formula & symmetry & functional & remark & result \\
\hline
potassium copper vanadium selenide K2CuVSe4 & Fddd, no. 70 & r2SCAN and r2SCAN+rVV10 & - & electronic contribution to the dielectric constant 5.73; ionic permittivity 2.84; real part of the refractive index 2.39; birefringence 0.469; electronic zero-frequency reflectivity R(0) 0.169; electronic polarisability 31.2 Å³ per formula unit \\
BaLaMnNbO6 & P1, no. 1 & hybrid DFT (HSE06) & - & electronic contribution to the dielectric constant 4.57; real part of the refractive index 2.14; birefringence 0.032; electronic zero-frequency reflectivity R(0) 0.132; electronic polarisability 17.8 Å³ per formula unit \\
Sr2Cu2CoO2Se2 & I4/mmm & r2SCAN and PBEsol+U & - & electronic contribution to the dielectric constant 8.00; ionic permittivity 11.1; real part of the refractive index 2.83; birefringence 0.032; electronic zero-frequency reflectivity R(0) 0.228; electronic polarisability 25.0 Å³ per formula unit \\
CoF8Sb2 & C2/m, no. 12 & r2SCAN+U+rVV10 and HSE06 & has imaginary modes & electronic contribution to the dielectric constant 2.41; real part of the refractive index 1.55; birefringence 0.088; electronic zero-frequency reflectivity R(0) 0.047; electronic polarisability 13.9 Å³ per formula unit; maximum polar-mode LO frequency ωLO 606 cm-1 \\